Q: What does GAM give for monoclinic V₃Mg₂O₈ [C2/m]?
A: The net moment is 0.08 μB/atom.

Task: estimate the HSE06 result for hexagonal GaInLa [P6₃/mmc] (at the lattice parameters of LaHgGa).
Answer: density of states within about 0.2 eV of the Fermi level 0.384 states/eV per atom

Task: estimate the SevenNet-0 (machine-learned potential) result for HfCuGa2 [Cmcm].
Answer: bulk modulus 120 GPa

Q: What does r2SCAN give for hexagonal Re₂U [P6₃/mmc]?
A: The lattice constant a is 5.514 Å, the lattice constant c is 8.151 Å, the density is 18.89 g/cm³, the mean distance to the nearest neighbour is 2.626 Å, the shortest distance from U to its first shell of neighbours is 2.651 Å and the longest distance from U to its first shell of neighbours is 2.651 Å.
As measured, it has a = 5.405 Å (C14, high-temperature form, above 180 C).

Q: What does vdW-DF-cx give for orthorhombic NiCo₄ [Immm] (-1% biaxial strain parallel to (100))?
A: The net moment is 1.38 μB/atom.

Q: What does r2SCAN give for Ba2OsP2 [I4/mmm] (at 2 GPa)?
A: The density of states within about 0.2 eV of the Fermi level is 0.443 states/eV per atom, the spin polarisation near the Fermi level is -42.29 % and the largest spin moment on one atom is 0.386 μB.

Task: estimate the r2SCAN result for rhombohedral Ag₃Na₃As₂ [R3̄m].
Answer: calculated band gap 0.54 eV

Q: What does PBEsol give for trigonal Fe₂RuSr₃S₉ [P3̄m1]?
A: The calculated band gap is 0.00 eV.

Q: What does GLLB-SC give for Zn2SnGeN4 [Pmn21]?
A: The hole mass (harmonic mean over directions) is 0.487 m_e.

Q: What does HSE06@PBE give for monoclinic HfCd₄SiO₈ [P2/m]?
A: The calculated smallest direct gap is 2.767 eV.

Task: estimate the rev-vdW-DF2 result for rhombohedral Sb₂B₂N₃P [R3m].
Answer: volume 12.3 Å³/atom

Q: What does r2SCAN give for tetragonal Mn₃Nb₂Ti [P4/mmm] (+1.2% [001] uniaxial strain)?
A: The net moment is 0.08 μB/atom.

Task: estimate the LDA result for cubic IrRe₃ [Pm3̄m].
Answer: calculated band gap 0.00 eV

Q: What does HSE06 give for BaCaMn4Sb4 [Pm]?
A: The net moment is 1.58 μB/atom.

Q: What does r2SCAN give for rhombohedral TlIr₂Sc₄ [R3̄m]?
A: The density of states within about 0.2 eV of the Fermi level is 0.482 states/eV per atom.

Q: What does PBEsol+DMFT give for tetragonal IrRhSrGe₂ [I4̄m2] (+1.5% biaxial strain parallel to (110))?
A: The largest lasting moment of a d shell in the paramagnet is 0.040 μB, the largest instantaneous moment of a d shell is 1.155 μB and the mass enhancement of the quasiparticles is 1.025.

Task: estimate the DD-r²SCANH result for BeMnO2 [I-42d] (remark: not the ground state).
Answer: net moment 1.25 μB/atom

Q: What does PBEsol give for trigonal Sn₄Cu₃Au [P3̄m1] (+1% [112̄0] uniaxial strain)?
A: The density of states within about 0.2 eV of the Fermi level is 0.326 states/eV per atom, the energy relative to the unstrained cell is 0.235 meV/atom and the uniaxial stress, positive in tension is 0.554 GPa.

Task: estimate the HSE06 result for trigonal Cu₂ScCaGe₂ [P3̄m1].
Answer: density of states within about 0.2 eV of the Fermi level 0.312 states/eV per atom

Q: What does HSE06 give for trigonal Li₂TeF₆ [P3̄1m] (P3̄1m chemical order, 67% hetero-pairs)?
A: The lattice constant a is 5.044 Å, the lattice constant c is 4.719 Å, the density is 4.080 g/cm³ and the mean distance to the nearest neighbour is 2.034 Å.

Task: estimate the SevenNet-l3i5 (machine-learned potential) result for cubic Lu₂NO [Fd3̄m].
Answer: shear modulus (Hill average) 95.30 GPa, Young's modulus (Hill average) 243.6 GPa, highest zone-centre vibration of the computed cell 442.4 cm⁻¹, energy relative to the R-3m order 0.208 meV/atom, Poisson's ratio (Hill average) 0.278 and longitudinal speed of sound in a polycrystal 5.045 km/s

Q: What does r2SCAN give for tetragonal RuIr₅Ta₂Ge₄ [I4/mmm] (+2.4% biaxial strain in (001), no Poisson relaxation)?
A: The density of states within about 0.4 eV of the Fermi level is 0.522 states/eV per atom and the mean in-plane stress, positive in tension is 12.40 GPa.

Task: estimate the r2SCAN result for tetragonal iron(III) phosphate (FePO₄) [I4₁/a] (at 6 GPa).
Answer: lattice constant a 4.453 Å, lattice constant c 10.79 Å, density 4.683 g/cm³ and mean distance to the nearest neighbour 1.626 Å
In experiments on FePO4 (phase not stated) at ambient pressure, the density is 3.04 g/cm³.

Task: estimate the r²SCAN+D3(BJ) result for Hf2VSSe5 [P3m1].
Answer: net moment 0.12 μB/atom